rutile TiO2(110) after chlorination to a terminal Cl density of 2.6/nm² and a bridging Cl density of 2.6/nm², etch step *TiCl2 + *O + HF(g) + HF(g) → *TiCl2-F + *O-H + HF(g) (HF splitting its H-F bond over TiCl2 and O, with a second HF as the proton's relay), initial-state bond distances from one Ti at the site: 1.83, 1.84, 1.96 and 2.01 Å to O, 2.47 and 2.50 Å to Cl, surface cell of 1.15 nm² / r²SCAN+rVV10 (remark: not checked against measurements; includes the strain of a crowded layer; sensitive to the slab's thickness) / co-adsorption energy of both molecules before reaction (negative if bound): -1.98 eV